Simulation summary

Mo₂CoIr₅ [Amm2]
functional: r²SCAN
N(EF): 0.64 per eV per atom

La₅Al₅Sn [P6̄m2]
functional: r²SCAN
C11: 103 GPa
C12: 39.8 GPa
C13: 27.7 GPa
C33: 126 GPa
C44: 27.6 GPa

YZr2RhPt2Zn3 [Amm2]
functional: r²SCAN
V/N: 17.9 A^3/atom

Hf₄PdZn₃ [P4/mmm]
functional: r²SCAN
Im ε_inter at ħω = 3 eV: 13
Im ε_inter at ħω = 5 eV: 8.7

BaInSe₂ [P2₁/c]
functional: r²SCAN+rVV10
plasma energy: 1.81 eV
r.m.s. Fermi speed: 5.48 ×10⁵ m/s
ρ0λ product: 88.4 ×10⁻¹⁶ Ω m²
minimum plasma frequency: 0.38 eV
maximum plasma energy ħω_p: 3.02 eV
product of bulk resistivity and mean free path (ρ0λ) along the optimal axis: 32.8 ×10⁻¹⁶ Ω m²

AgMnPtO₆ [C2/c]
functional: r²SCAN
shortest Mn–O bond length: 1.83 Å
shortest Pt–O bond length: 1.94 Å
shortest Ag–O bond length: 2.10 Å

Y₆Al₂Sn [Immm]
functional: r²SCAN
number of electrons in occupied 5p states per Sn atom: 3.1
band center ε_5p − EF of occupied Sn states: -2.26 eV

defect chalcopyrite ZnIn₂Se₄
functional: r²SCAN+rVV10
average QTAIM atomic volume of Zn: 14.8 Å³
average QTAIM atomic volume of In: 20.7 Å³
average QTAIM atomic volume of Se: 32.8 Å³

AuRh2S4 [Fd-3m]
functional: HSE
theoretical energy gap: 0.00 eV

Sr₂CaZn₂Ge₂ [R3̄m]
functional: r²SCAN+rVV10
remark: metallic, and in good metals electrons carry most of the heat
B/G ratio: 1.58
vl: 4.13 km/s
transverse acoustic velocity: 2.42 km/s
Debye sound velocity vD: 2.68 km/s
ΘD: 264 K
glass limit of κ_lat: 0.54 W/m·K

La₃Mg₂TaO₉ [P2₁/c]
functional: r²SCAN
energy separation between the two highest valence bands: 0.00 eV

YbTi(PO₄)₂ [C2/m]
functional: r²SCAN+U
shortest P–O bond length: 1.51 Å
shortest Ti–O bond length: 1.92 Å
shortest Yb–O bond length: 2.28 Å